DFT results

With DFT-r2SCAN, we obtain for B2GaMg2Ru5 [Pmc21] a zz component of the Ga electric-field-gradient tensor in its principal axis system of -2.47 ×10²¹ V/m², an EFG asymmetry parameter η at the Ga site of 0.98, a magnitude of the Ga quadrupole coupling constant of 10.2 MHz and a position of the highest-frequency peak in the gallium NQR spectrum of 5.87 MHz.

With r²SCAN+U, we obtain for F9MgNi2Rb3 [P-3m1] a hole effective mass in the ab plane of 49 mₑ.

Calculations on C12H16Cl5N2Sb [P-1] with r²SCAN+rVV10 yield a formation enthalpy of -0.30 eV atom⁻¹.

With DFT-r2SCAN, we obtain for F5ScSn [C2/c] an energy above hull (E_hull) of 35 meV/atom, a cohesive energy per atom of 5.10 eV atom⁻¹, a ρ of 3.81 g/cc and a ΔHf (incl. SOC) of -3.423 eV atom⁻¹.

With DFT-r2SCAN, we obtain for BaLa2O7W [P21/c] a bulk/shear modulus ratio of 1.95, a longitudinal acoustic velocity of 4.90 km s⁻¹, a speed of sound (transverse waves) of 2.71 km s⁻¹, an average sound velocity of 3.02 km s⁻¹, a Debye temperature of 367 K and a minimum lattice thermal conductivity of 0.96 W/m-K.

With DFT-r2SCAN, we obtain for In4La3 [Immm] a net magnetic moment μ of 0.12 Bohr magnetons per atom.

Calculations on IrLaNiPSn [P4/nmm] with DFT-r2SCAN yield an occupation n_5d per Ir atom of 7.8, an occupied Ir 5d band center relative to the Fermi level of -3.61 eV, an occupation n_5s per Sn atom of 1.3, an occupied Sn 5s band center relative to the Fermi level of -8.14 eV, an occupation n_5p per Sn atom of 2.9 and an occupied Sn 5p band center relative to the Fermi level of -3.78 eV.

Calculations on CuLaSTe [R-3m] with r²SCAN+rVV10 shifted to the HSE06 gap yield a n(0) of 2.86, an optical permittivity ε_opt of 8.18, a refractive index n (λ = 589 nm) of 3.29, a long-wavelength Δn of 0.061, a birefringence Δn at 589 nm of 0.196 and a photon energy hν at the 1 per micron onset of direct absorption of 2.19 eV.

Calculations on AuRh3Zr2 [P-3m1] with DFT-r2SCAN yield an imaginary part of the dielectric constant due to interband transitions at 3 eV of 19 and an imaginary part of the dielectric constant due to interband transitions at 5 eV of 13.

Calculations on AgF11PdZr2 [C2/m] with DFT-r2SCAN yield a ρ of 4.32 g/cc.

Calculations on At4TeTl2 [I4/mmm] with r²SCAN+rVV10 yield an average net Bader charge per Tl atom of 0.56 e, an average net Bader charge per Te atom of 0.20 e and an average net Bader charge per At atom of -0.33 e.

With DFT-r2SCAN, we obtain for Mg6Pd7Al16 [Fm-3m] a formation enthalpy of -0.52 eV atom⁻¹.